DFT results

amorphous InGaZnO4 (cooled at 3 K/ps), O atom (neighbours Ga at 1.93 Å (which has 5 O), Ga at 1.99 Å (5 O), In at 2.26 Å (6 O), In at 2.27 Å (6 O); 1.67 Å from the defect) at an O vacancy (charge +2; the missing O was bonded to 3 Ga; nearest metals Ga at 1.6 Å, Ga at 2.1 Å, Ga at 2.7 Å, Ga at 2.7 Å and In at 3.2 Å) / r2SCAN with half a core hole (remark: such values missed their lab check; a learned potential made the glass; includes a lasting rearrangement of the glass) / O K-edge NEXAFS onset shift referenced to the same atom without the defect 0.38 eV / shift in the center of gravity of the O K-edge absorption relative to the same atom without the defect 0.16 eV